1. Nb7V8O28(PO4) (P1): r²SCAN+U E_form -2.74 eV/atom
2. Tl2TiF6 (R-3m): HSE06 magnetic moment 0.00 μB per atom